When the Zn<sub>Au</sub> defect (site 3 of 4) in tetragonal Ag<sub>2</sub>Au<sub>9</sub>Pd (space group #123) (substituted fraction x = 1/36) is calculated with DFT-r2SCAN, the lattice constant a is 4.104 Å, the cell parameter along the c axis is 12.23 Å, the doped-site bond distance d<sub>avg</sub>, averaged over the 12 nearest neighbours is 2.866 Å and the ΔV<sub>atom</sub>/V<sub>atom</sub> is -0.442 %. We ran DFT-r2SCAN on monoclinic Co<sub>3</sub>CuNi<sub>4</sub> (space group #10) and found that its lattice constant a is 4.264 Å, its length of lattice vector b is 4.944 Å and its cell parameter along the c axis is 4.314 Å. We ran DFT-r2SCAN on the S<sub>P</sub> defect (site 6 of 6) in rhombohedral AsIn<sub>7</sub>P<sub>6</sub> (space group #160) (5.56% S-doped) and found that its lattice constant a is 4.211 Å, its cell parameter along the c axis is 71.93 Å, its doped-site bond distance d<sub>avg</sub>, averaged over the 4 nearest neighbours is 2.649 Å and its ΔV<sub>atom</sub>/V<sub>atom</sub> is 0.775 %. We ran DFT-r2SCAN on the Ge<sub>Si</sub> defect (site 1 of 3) in orthorhombic GaPt<sub>3</sub>Si<sub>4</sub>Sr<sub>2</sub> (space group #21) (substituted fraction x = 1/12) and found that its lattice constant a is 6.050 Å, its length of lattice vector b is 6.073 Å, its cell parameter along the c axis is 10.14 Å, its doped-site bond distance d<sub>avg</sub>, averaged over the 4 nearest neighbours is 2.515 Å and its ΔV<sub>atom</sub>/V<sub>atom</sub> is 0.618 %.